{"formula": "NiYb₂BaO₅", "sg": "Immm, No. 71", "xc": "HSE06 hybrid DFT", "computed E_g (direct) [eV]": 3.62}
{"formula": "Cs₃SbCl₂F₆", "sg": "C2/m, No. 12", "xc": "HSE06 hybrid DFT", "computed E_g (direct) [eV]": 4.34, "computed fundamental gap including spin–orbit effects [eV]": 4.31, "computed min. direct gap (incl. SOC) [eV]": 4.31}
{"formula": "Ra₂CuP₂O₈", "sg": "C2/m, No. 12", "xc": "r2SCAN meta-GGA", "computed E_g (direct) [eV]": 1.92, "computed fundamental gap including spin–orbit effects [eV]": 1.88}
{"formula": "ordered Cd₀.₅Zn₀.₅O", "sg": "Cm, No. 8", "xc": "HSE06 hybrid DFT", "computed E_g (direct) [eV]": 1.45, "computed fundamental gap including spin–orbit effects [eV]": 1.26}
{"formula": "Hf₂Cs₂O₅", "sg": "C2/m, No. 12", "xc": "HSE06 hybrid DFT", "computed E_g (direct) [eV]": 5.41, "computed fundamental gap including spin–orbit effects [eV]": 5.39, "computed min. direct gap (incl. SOC) [eV]": 5.39}
{"formula": "AlBa₃HO₄", "sg": "Pnma, No. 62", "xc": "HSE06 hybrid DFT", "computed E_g (direct) [eV]": 5.31, "computed fundamental gap including spin–orbit effects [eV]": 5.31}
{"formula": "K2Na4Co2O5", "sg": "P42/mnm", "xc": "r²SCAN+U", "computed E_g (direct) [eV]": 2.36}
{"formula": "paramontroseite vanadium(IV) oxide", "xc": "HSE06 hybrid DFT", "computed E_g (direct) [eV]": 1.08}
{"formula": "USbS₄", "sg": "P2/m, No. 10", "xc": "HSE06 hybrid DFT", "computed E_g (direct) [eV]": 1.72}
{"formula": "ordered RbSe₀.₅S₀.₅", "sg": "Cmcm, No. 63", "xc": "HSE06 hybrid DFT", "computed E_g (direct) [eV]": 2.04, "computed fundamental gap including spin–orbit effects [eV]": 2.04}
{"formula": "C16H14ClNO", "sg": "P21", "xc": "r²SCAN+rVV10", "computed E_g (direct) [eV]": 4.13}
{"formula": "MgRhF5", "sg": "C2/c", "xc": "HSE06 hybrid DFT", "computed E_g (direct) [eV]": 3.62, "computed fundamental gap including spin–orbit effects [eV]": 3.57}